Calculated properties

When Ge4SOSeTe in Pm is calculated with rVV10 (remark: doubtful: the cell and its end members may not have kept one structure), the formation energy referenced to the Pm phases of Ge4S2SeTe and Ge4O2SeTe is 30.36 meV atom⁻¹.